DFT results

crystal & system & functional & remark & result \\
\hline
InGaZnO$_4$ in a low-density amorphous state at 5.24 g/cm³ & Ga atom (neighbours O at 1.81, 1.82, 1.84 and 1.86 Å; nearest metal In at 3.10 Å), defect-free, quenched sample 8 & DFT-r2SCAN & not checked against measurements; a learned potential made the glass & Ga 1s BE shift (initial state only) vs. mean Ga BE of the defect-free film -0.15 eV \\
a-SiO$_2$ functionalized with OH at 4.1 groups/nm² & C atom (in a molecule with no bond to the surface; bonded to 2 H, O and C; one of 4 alike) of intact adsorbed Si(OEt)4, coverage 0.69 per nm² & r2SCAN+rVV10 & one small patch, and a learned potential made the glass; the surface is metastable, as it has a lower form & smallest bond length d(C–H) 1.09 Å; longest C–H bond length 1.10 Å; C–O bond length 1.44 Å; C-C bond distance 1.51 Å; height z (z = 0 at the top heavy atom of the adsorbate-free surface) 2.2 Å \\